First-principles data

Compound  Theory  Remark  Result
a single Cu adatom on two layers of pseudomorphic Ni on Cu(111)  DFT-PBEsol  the added element's arrangement is assumed  distance to the nearest Ni atom (at its lowest site) 2.33 Å; height above the clean surface's outermost atom (at its lowest site) 1.77 Å; Bader charge (at its lowest site) 0.07 e; magnitude of its Hirshfeld spin moment (at its lowest site) 0.03 μB; energy in the hcp hollow less that in the fcc hollow 0.021 eV
one adsorbed Ti atom on an Ni(111) substrate  RPBE  -  distance to the nearest Ni atom (at the easiest hop's saddle) 2.17 Å; height above the clean surface's outermost atom (at the easiest hop's saddle) 1.65 Å; Bader charge (at the easiest hop's saddle) 1.05 e; magnitude of its Hirshfeld spin moment (at the easiest hop's saddle) 0.50 μB